DFT results

| compound | symmetry | system | method | result |
|---|---|---|---|---|
| monoclinic As3 Ga2 K2 | P2₁/c, monoclinic | +2.25% uniaxial strain along [100] | LDA | theoretical smallest direct gap 0.789 eV |
| Ba9Ge4O | I4/m | - | SevenNet-0 (machine-learned potential) | volume 37 Å³/atom |
| tetragonal In1 Mn1 | P4/mmm, tetragonal | - | TPSS | energy of formation 0.2 eV/atom |
| monoclinic Bi4 P3 Se1 | Pm, monoclinic | - | PBEsol | density of states within about 0.2 eV of the Fermi level 0.360 states/eV per atom |